Calculated properties

Ge3TeSSe4 [P3m1, trigonal]; r2SCAN+D3(BJ); reflectance R at λ = 589 nm 30.51 %; index of refraction n for 589 nm light 2.983; Im(ñ) at 589 nm 1.143; index of refraction n for 193 nm light 1.679; Im(ñ) at 193 nm 2.848
V$_3$W$_3$RhGa [R3, #146]; DFT (r2SCAN); N(E) within ~0.2 eV of E$_F$ 1.232 states/eV per atom